AgSbS (space group Pnma, No. 62), neutral vacancy on the silver sublattice (V<sub>Ag</sub>), Ag-rich growth conditions by r2SCAN meta-GGA => defect formation enthalpy ΔH<sub>f</sub> 0.34 eV
Sr<sub>2</sub>Al<sub>6</sub>O<sub>11</sub> (space group Pnnm, No. 58), neutral vacancy on the oxygen sublattice (V<sub>O</sub>), O-rich growth conditions by r2SCAN meta-GGA => defect formation enthalpy ΔH<sub>f</sub> 6.42 eV
Mg3Cd2Te5 (space group R3m), neutral Cd vacancy, Cd-rich by r²SCAN+rVV10 => defect formation enthalpy ΔH<sub>f</sub> 2.95 eV
Ag<sub>2</sub>BeSiS<sub>4</sub> (space group I-4, No. 82), neutral vacancy on the sulfur sublattice (V<sub>S</sub>), S-rich growth conditions by HSE06+D3 => defect formation enthalpy ΔH<sub>f</sub> 2.83 eV
ilmenite-type MgSnO<sub>3</sub>, neutral vacancy on the oxygen sublattice (V<sub>O</sub>), O-rich growth conditions by HSE06 hybrid DFT => defect formation enthalpy ΔH<sub>f</sub> 4.40 eV
AlSiP<sub>3</sub> (space group Pnma, No. 62), neutral vacancy on the aluminum sublattice (V<sub>Al</sub>), Al-rich growth conditions by r2SCAN meta-GGA => defect formation enthalpy ΔH<sub>f</sub> 3.63 eV
ordered GeSe<sub>0.5</sub>S<sub>0.5</sub> (space group P2<sub>1</sub>/m, No. 11), neutral vacancy on the germanium sublattice (V<sub>Ge</sub>), Ge-rich growth conditions by r²SCAN+rVV10 => defect formation enthalpy ΔH<sub>f</sub> 1.30 eV
ordered Cd<sub>0.8</sub>Zn<sub>0.2</sub>Te (space group I-4, No. 82), neutral vacancy on the tellurium sublattice (V<sub>Te</sub>), Te-rich growth conditions by r²SCAN+rVV10 => defect formation enthalpy ΔH<sub>f</sub> 2.69 eV
Ti5N4 (space group P-3m1), neutral N vacancy, N-rich by r2SCAN meta-GGA => defect formation enthalpy ΔH<sub>f</sub> 2.98 eV
ScInTe<sub>2</sub> (space group R-3m, No. 166), neutral vacancy on the tellurium sublattice (V<sub>Te</sub>), Te-rich growth conditions by r²SCAN+rVV10 => defect formation enthalpy ΔH<sub>f</sub> 3.26 eV
LaRh<sub>3</sub>Ga<sub>2</sub> (space group P6/mmm, No. 191), neutral vacancy on the rhodium sublattice (V<sub>Rh</sub>), Rh-rich growth conditions by r2SCAN meta-GGA => defect formation enthalpy ΔH<sub>f</sub> 1.78 eV
SrMg<sub>2</sub>O<sub>3</sub> (space group Immm, No. 71), neutral vacancy on the oxygen sublattice (V<sub>O</sub>), O-rich growth conditions by r2SCAN meta-GGA => defect formation enthalpy ΔH<sub>f</sub> 6.72 eV
SrPdCu (space group Pnma, No. 62), neutral vacancy on the copper sublattice (V<sub>Cu</sub>), Cu-rich growth conditions by r2SCAN meta-GGA => defect formation enthalpy ΔH<sub>f</sub> 0.30 eV
Zn<sub>2</sub>AsN<sub>3</sub> (space group Cmc2<sub>1</sub>, No. 36), neutral vacancy on the zinc sublattice (V<sub>Zn</sub>), Zn-rich growth conditions by r2SCAN meta-GGA => defect formation enthalpy ΔH<sub>f</sub> 4.46 eV
wurtzite GaN (space group P6<sub>3</sub>mc, No. 186), neutral vacancy on the gallium sublattice (V<sub>Ga</sub>), Ga-rich growth conditions by r2SCAN meta-GGA => defect formation enthalpy ΔH<sub>f</sub> 7.45 eV
cristobalite-type BAsO<sub>4</sub>, neutral vacancy on the oxygen sublattice (V<sub>O</sub>), O-rich growth conditions by HSE06 hybrid DFT => defect formation enthalpy ΔH<sub>f</sub> 2.67 eV
Sr2Ag5Sn3 (space group Ibam), neutral Sr vacancy, Sr-rich by r2SCAN meta-GGA => defect formation enthalpy ΔH<sub>f</sub> 3.45 eV
Mg<sub>3</sub>Ag<sub>2</sub> (space group R-3m, No. 166), neutral vacancy on the magnesium sublattice (V<sub>Mg</sub>), Mg-rich growth conditions by r2SCAN meta-GGA => defect formation enthalpy ΔH<sub>f</sub> 0.08 eV
SrAlSiN<sub>3</sub> (space group P2<sub>1</sub>, No. 4), neutral vacancy on the nitrogen sublattice (V<sub>N</sub>), N-rich growth conditions by r2SCAN meta-GGA => defect formation enthalpy ΔH<sub>f</sub> 5.26 eV
Bi5TiNbWO15 (space group Cc), neutral O vacancy, O-rich by r2SCAN meta-GGA => defect formation enthalpy ΔH<sub>f</sub> 3.83 eV
Ag<sub>2</sub>InGaS<sub>4</sub> (space group I-4, No. 82), neutral vacancy on the silver sublattice (V<sub>Ag</sub>), Ag-rich growth conditions by r²SCAN+rVV10 => defect formation enthalpy ΔH<sub>f</sub> 1.01 eV
SrAg<sub>3</sub>Sb<sub>2</sub> (space group P-3m1, No. 164), neutral vacancy on the strontium sublattice (V<sub>Sr</sub>), Sr-rich growth conditions by r2SCAN meta-GGA => defect formation enthalpy ΔH<sub>f</sub> 3.57 eV
Cd<sub>2</sub>SiTe<sub>4</sub> (space group I-4, No. 82), neutral vacancy on the tellurium sublattice (V<sub>Te</sub>), Te-rich growth conditions by r2SCAN meta-GGA => defect formation enthalpy ΔH<sub>f</sub> 2.17 eV
Li2Ti3O7 (space group P21/m), neutral O vacancy, O-rich by r2SCAN meta-GGA => defect formation enthalpy ΔH<sub>f</sub> 5.64 eV
Sn<sub>2</sub>As<sub>2</sub>Te<sub>5</sub> (space group P-3m1, No. 164), neutral vacancy on the arsenic sublattice (V<sub>As</sub>), As-rich growth conditions by r²SCAN+rVV10 => defect formation enthalpy ΔH<sub>f</sub> -0.39 eV
chalcopyrite CuAlTe<sub>2</sub>, neutral vacancy on the copper sublattice (V<sub>Cu</sub>), Cu-rich growth conditions by r²SCAN+rVV10 => defect formation enthalpy ΔH<sub>f</sub> 0.20 eV
Ra<sub>5</sub>Nb<sub>5</sub>O<sub>17</sub> (space group Immm, No. 71), neutral vacancy on the oxygen sublattice (V<sub>O</sub>), O-rich growth conditions by r2SCAN meta-GGA => defect formation enthalpy ΔH<sub>f</sub> 4.79 eV
Ta2VC3 (space group P-3m1), neutral C vacancy, C-rich by r2SCAN meta-GGA => defect formation enthalpy ΔH<sub>f</sub> -0.06 eV
CuMgInTe<sub>3</sub> (space group Cm, No. 8), neutral vacancy on the tellurium sublattice (V<sub>Te</sub>), Te-rich growth conditions by HSE06 hybrid DFT => defect formation enthalpy ΔH<sub>f</sub> 2.18 eV
KCuTe2 (space group P4/nmm), neutral Cu vacancy, Cu-rich by r²SCAN+rVV10 => defect formation enthalpy ΔH<sub>f</sub> 0.67 eV
Ti<sub>2</sub>Al<sub>4</sub>C<sub>5</sub> (space group R-3m, No. 166), neutral vacancy on the carbon sublattice (V<sub>C</sub>), C-rich growth conditions by r2SCAN meta-GGA => defect formation enthalpy ΔH<sub>f</sub> -0.06 eV
Y<sub>3</sub>PtAl<sub>3</sub>Ge<sub>2</sub> (space group P-62m, No. 189), neutral vacancy on the aluminum sublattice (V<sub>Al</sub>), Al-rich growth conditions by r2SCAN meta-GGA => defect formation enthalpy ΔH<sub>f</sub> 0.88 eV